Computed values

O vacancy close to the Si(001)/SiO2 interface, Si side of interface 1, d = 0.3 Å / HISS (remark: one site in one model; one charge is only metastable; the same calculation in HSE06 missed its lab check) / ε(+1/0) − E_VBM, Si: -2.75 eV
interstitial O in the HfSiO4/Si(001) interface region, 0.8 Å into the Si from interface 2, the lower (001) face of Si against HfSiO4, bonded to 2 Si at charge 0, bonded to 1 Hf + 1 Si at charge -2 / TASK (remark: one site in one model; one charge is only metastable; its depth differs with its charge; the same calculation in HSE06 missed its lab check) / ε(0/-1) − E_VBM, Si: 2.22 eV
threefold-coordinated As bonded to two N and one O, in place of a Si dangling bond, near the Si4O5N2/Si(001) interface, within non-crystalline Si4O5N2, 4.1 Å from interface no. 1 / r2SCAN meta-GGA (remark: one site in one model; one charge is only metastable; the same calculation in HSE06 missed its lab check) / ε(0/-1) − E_VBM, Si: 0.81 eV
an O vacancy near the interface of Hf0.5Zr0.5O2/SiO2 on Si(001), 0.1 Å into the amorphous Hf0.5Zr0.5O2 from interface 2, the first interface of SiO2 with Hf0.5Zr0.5O2, at a site bonded to 1 Si + 2 Zr / HSE06 hybrid DFT (remark: one site in one model; the defect moves or rebonds away from this site; includes a wider rearrangement of the stack; a lower state of another sort isn't counted; not converged with the cell's size; a lower structure may be missing; this method missed its lab check) / ε(+2/0) − E_VBM, Si: 0.78 eV / trap depth below the Si conduction band, +2/0 transition: 0.35 eV / Et − Ev (+2/0), a-SiO2: 4.25 eV / conduction band minimum of amorphous SiO2 minus the (+2/0) charge transition level: 3.22 eV / Et − Ev (+2/0), a-Hf0.5Zr0.5O2: 3.89 eV / conduction band minimum of amorphous Hf0.5Zr0.5O2 minus the (+2/0) charge transition level: 1.42 eV
interface between Si2N2O and Si(001), Si dangling bond (backed by three Si, a centre of the Pb family) with N in place of the Si near the interface, Si side of interface 1, d = 0.9 Å / r2SCAN meta-GGA (remark: one site in one model; one charge is only metastable; the same calculation in HSE06 missed its lab check) / ε(-1/-2) − E_VBM, Si: 0.92 eV
Si vacancy containing added H near the interface of HfO2 with the (001) face of Si, 3.1 Å below the upper HfO2/Si(001) interface (interface 1), in the Si / HSE06 hybrid DFT (remark: one site in one model; a metastable level; the passivant doesn't stay bonded at the defect; includes a wider rearrangement of the stack; the defect moves or rebonds away from this site; its depth differs with its charge; this method missed its lab check) / ε(+1/0) − E_VBM, Si: 0.93 eV
a Si dangling bond (backed by three Si) with B in place of the Si near the interface of Al2O3 on Si(001), 0.9 Å into the Si from interface 1, the upper (001) face of Si against Al2O3 / r2SCAN meta-GGA (remark: one site in one model; one charge is only metastable; the same calculation in HSE06 missed its lab check) / ε(-1/-2) − E_VBM, Si: 1.22 eV
O vacancy near the interfaces of ZrO2 over SiO2 on Si(001), in amorphous ZrO2, 4.7 Å away from interface 3, which is the second interface between SiO2 and ZrO2, with 3 bonds to Zr / HISS (remark: one site in one model; a metastable level in HSE06; the same calculation in HSE06 missed its lab check) / ε(+1/0) − E_VBM, Si: 0.66 eV